{"formula": "Σ3 (55-4)/(-1-18) ATGB with a [1-10] tilt axis in bcc-Mo", "xc": "RPBE", "remark": "not checked against measurements", "interfacial work of separation [J/m²]": 4.78}
{"formula": "the Σ99 (771)[1-10] symmetric tilt grain boundary in fcc Rh", "xc": "r2SCAN", "remark": "not checked against measurements; a lower structure may exist; may depend on the cell's size", "interfacial work of separation [J/m²]": 4.15}
{"formula": "Σ5 (210)[001] symmetric tilt grain boundary in bcc W", "xc": "RPBE", "remark": "not checked against measurements", "interfacial work of separation [J/m²]": 4.53}
{"formula": "asymmetric Σ3 (110)/(114) tilt boundary about [1-10] in face-centred cubic copper", "xc": "PBEsol", "remark": "not checked against measurements", "interfacial work of separation [J/m²]": 3.41}
{"formula": "Σ65 (810)[001] symmetric tilt grain boundary in fcc Al", "xc": "PBEsol", "remark": "not checked against measurements", "interfacial work of separation [J/m²]": 1.78}
{"formula": "the fcc Ir(111) / 3.5 B atoms per nm² / fcc Ir(111) junction", "case": "listed from the bottom up, close-packed rows parallel, the two leads aligned", "xc": "RPBE", "remark": "the same calculation in r2SCAN missed its lab check; an idealized interface", "W_sep,min [J/m²]": 3.94}